DFT results

fragmentation of surface-bound MoO(OH)Br2 into surface-bound MoOBr2 and OH on the silicon-terminated (10-11) face of MoSi2 in its hexagonal form / r²SCAN+rVV10//rev-vdW-DF2 (remark: this method puts whole depositions too far uphill) / ΔE of reaction with adsorbates at infinite separation -0.88 eV
dissociation of adsorbed CH2C(C)CHO into adsorbed CH2C(C)CO and H on Ru(10-15) / rev-vdW-DF2 (remark: not checked against measurements) / ΔE of reaction with adsorbates at infinite separation -0.15 eV
amorphous Ta2O5 with 4.7 OH/nm², reaction OH* + BuPO3H2 → O2P(OH)Bu* + H2O (BuPO3H2 = butylphosphonic acid), 1.27 nm² cell / HSE06-D3(BJ)//r²SCAN+rVV10 (remark: not checked against measurements; one patch of a glass that a learned potential made; the slab has a lower form) / reaction energy before product desorption, relative to the separated reactants -2.22 eV / reaction energy to the fully separated products, referenced to the separated reactants -1.01 eV / reaction energy for desorption of the gaseous product 1.21 eV
Mo(110) with 3.6×10¹⁴ cm⁻² F adsorbed on the terrace, etch step *MoOF + *F → MoOF2(g) (the Mo is an adatom, and takes F from the terrace), 1.12 nm² cell / r²SCAN+rVV10 (remark: not checked against measurements; the open-shell product is less sure) / ΔE to the separated products 5.16 eV / desorption energy of the gaseous reaction product 4.36 eV / desorption energy of the gas-phase product from its most stable adsorbed configuration found 4.58 eV
decomposition of surface-bound cyclo[CH(SiCl2)CHCHCHCH] to surface cyclopentadienyl and surface SiCl2 on CoSi(100) terminated by both Co and Si / rev-vdW-DF2 (remark: not checked against measurements) / ΔE of reaction with adsorbates at infinite separation 0.27 eV
hydroxylated monoclinic ZrO2 (-111) surface with a bridging OH density of 4.5 nm⁻², reaction [C4H8O]H* + Ru(EtCp)2 → [C4H8O]Ru(EtCp)* + EtCpH (Ru(EtCp)2 = bis(ethylcyclopentadienyl)ruthenium) at a full inhibitor layer of butanal (bound by butanal + H* → C4H9O*; 3.0 per nm²), 1.33 nm² cell / r²SCAN+rVV10 (remark: not checked against measurements) / reaction energy before product desorption, relative to the separated reactants 1.00 eV
OH-terminated a-WO3 (4.1 OH/nm²) as a model for tungsten native oxide, reaction Ru(dmbd)(CO)3 → Ru(dmbd)(CO)2* + CO (Ru(dmbd)(CO)3 = tricarbonyl(2,3-dimethylbutadiene)ruthenium), 1.46 nm² cell / r²SCAN+rVV10 (remark: not checked against measurements; one patch of a glass that a learned potential made) / reaction energy before product desorption, relative to the separated reactants 0.68 eV / reaction energy to the fully separated products, referenced to the separated reactants 0.84 eV / reaction energy for desorption of the gaseous product 0.16 eV
CH3CH(CH2)CH2(ads) → CH3C(CH2)CH2(ads) + H(ads) on IrAl(110) with mixed Al/Ir termination / r²SCAN+rVV10//rev-vdW-DF2 (remark: not checked against measurements) / ΔE of reaction with adsorbates at infinite separation -0.73 eV
clean Si0.5Ge0.5(001)-(2×1) strained to Si (−2.0%), reaction PH3(g) → PH2* + H* (dissociative adsorption) at the two atoms of one dimer (bare Ge and bare Ge), 2.36 nm² cell / r²SCAN+rVV10 (remark: not checked against measurements; one random arrangement of the alloy) / reaction energy relative to the separated reactants -1.56 eV
SiCH3* + H* → CH4* + Si* step on the Si-terminated (112) facet of tetragonal WSi2 / r²SCAN+rVV10//rev-vdW-DF2 (remark: not checked against measurements) / ΔE of reaction with adsorbates at infinite separation 0.68 eV
amorphous SiO2 with 4.1 OH/nm², reaction O-H* + Ru(EtCp)2 → O-Ru(EtCp)* + EtCpH (Ru(EtCp)2 = bis(ethylcyclopentadienyl)ruthenium) at a full inhibitor layer of butyl(dimethylamino)dimethylsilane (bound by SiMe2(nBu)(NMe2) + H* → SiC6H15* + C2H7N; 2.1 per nm²), less one molecule per cell,, 1.45 nm² cell / HSE06-D3(BJ)//r²SCAN+rVV10 (remark: not checked against measurements; one patch of a glass that a learned potential made; the separated products may be too high; the slab has a lower form) / reaction energy to the fully separated products, referenced to the separated reactants 1.84 eV
reaction Al(dmap)(CH3)2* → Al(CH3)2* + dmap* on Al/Ni-terminated NiAl(110), dmap: 1-dimethylamino-2-propoxide / r²SCAN+rVV10//rev-vdW-DF2 (remark: this method puts whole depositions too far uphill) / ΔE of reaction with adsorbates at infinite separation 0.33 eV
the reaction cyclo[CH(SiH3)CHCHCHCH]* → cyclo[CH(SiH2)CHCHCHCH]* + H* on Co/Si-terminated CoSi2(110) / optB88-vdW//rev-vdW-DF2 (remark: not checked against measurements) / ΔE of reaction with adsorbates at infinite separation -0.66 eV
clean GaN(10-10), reaction H2O(g) → OH* + H* (dissociative adsorption; OH goes to the Ga atom and H to the N atom) at two top atoms that surface each other across a trough (bare Ga and bare N), 1.32 nm² cell / RPBE//r²SCAN+rVV10 (remark: not checked against measurements) / reaction energy relative to the separated reactants -1.55 eV
the reaction CH3Br* → CH3* + Br* on Si-terminated TaSi2(10-12) / r²SCAN+rVV10//rev-vdW-DF2 (remark: not checked against measurements) / ΔE of reaction with adsorbates at infinite separation -2.03 eV
clean (111) facet of Cu, reaction PhCOOH → C7H5O2* + H* (by O-H scission; PhCOOH = benzoic acid), 0.88 nm² cell / rev-vdW-DF2//r²SCAN+rVV10 (remark: not checked against measurements) / ΔE, separated reactants → adsorbed products, annealed surface -0.79 eV